According to LDA, the Co-Pd compound Co5Pd [P-3m1, No. 164] (at 15 GPa) has a total magnetic moment per atom of 1.38 Bohr magnetons per atom.

According to sX-LDA, FeTaCSe2 [P3m1, No. 156] has a calculated band gap of 0.00 eV.

At the r²SCAN level, MgScCu [Cmcm] (on the lattice of MgScPt) shows a total EPC strength λ of 0.406 and an electron mean free path (EMFP) at room temperature of 5.579 nm.

At the PBEsol level, GaAl5PAs5 [P3m1, No. 156] (+1.2% biaxial strain in the (0001) plane) shows an elastic strain energy of 3.285 meV atom⁻¹ and an average in-plane stress (tensile positive) of 1.924 GPa.

At the SevenNet-0 (machine-learned potential) level, the V-W compound VW2 [C2/m, No. 12] shows a K_0 of 279 GPa.

At the BEEF-vdW level, barium yttrium oxide (Ba2Y2O5) [C2/m, No. 12] shows a direction-averaged hole mass m_h (harmonic mean) of 1.471 m₀, a Hill-averaged shear modulus G_H of 39.01 GPa, an aggregate Young's modulus Y (VRH) of 102.9 GPa, a polycrystalline Poisson's ratio ν (Hill average) of 0.319 and a longitudinal acoustic velocity (polycrystalline average) of 5.168 km/s.

According to PBEsol, the Er-Au-Cu compound ErAuCu4 [F-43m, No. 216] has a mean atomic volume of 14.3 Å3/atom.

At the GW (G0W0@HSE06) level, Sr2BiSbO6 [R-3, No. 148] shows a calculated smallest direct gap of 4.743 eV.

At the PBEsol level, Si3Ge3N8 [R-3m, No. 166] shows a mean atomic volume of 9.1 Å3/atom.

At the HSE06 level, the Nb-Fe-Co compound Nb2Fe3Co [R-3m, No. 166] (remark: doubtful) shows an elastic stiffness coefficient c44 of 104.1 GPa, a polycrystalline Poisson's ratio ν (Hill average) of 0.311, a longitudinal acoustic velocity (polycrystalline average) of 5.488 km/s, a shear sound speed (polycrystalline) of 2.872 km/s and a θ_D^el of 394.5 K.

According to PBEsol, Zn4CuGaAs [P4/mmm] has a mean atomic volume of 15.5 Å3/atom.

According to r2SCAN-L, In2NP [Pmc21, No. 26] has a formation enthalpy of -0.13 eV atom⁻¹.

According to PBEsol on HSE06 bands with spin–orbit coupling, cubic sodium antimonide [Fm-3m, No. 225] (+0.75% biaxial strain in the (001) plane) has an isotropically averaged electron mobility μ_e at room temperature of 780.9 cm2/V·s, an electron mobility at room temperature averaged over directions in the strained plane of 776.8 cm2/V·s, an electron mobility μ_e normal to the strain plane at room temperature of 789.0 cm2/V·s, an isotropically averaged hole mobility (T = 300 K) of 22.83 cm2/V·s, a mean in-plane hole mobility at room temperature (plane of strain) of 22.78 cm2/V·s and a mobility of holes along the normal to the strained plane at room temperature of 22.91 cm2/V·s.

According to HSE06, BaCu4Sb2 [Cmmm] has a mean atomic volume of 21.6 Å3/atom.

According to EAM (force field), the W-Ta-Mo compound W3Ta8Mo [Immm, No. 71] (at 16 GPa) has a lowest optical-branch frequency at the BZ center (negative for an imaginary mode) of 67.90 1/cm.

According to HSEsol, Mn2Fe7 [P-31m] (remark: not the ground state; doubtful) has a DOS within ~0.2 eV of E_F of 0.929 states/eV per atom.